Calculated properties

| Compound | Symmetry | System | Theory | Remark | ω_max(Γ) [cm⁻¹] |
|---|---|---|---|---|---|
| Cu₂Ni | Fm3̄m | at the lattice parameters of NiPt₂ | DFT-PBEsol | without LO-TO splitting | 200 |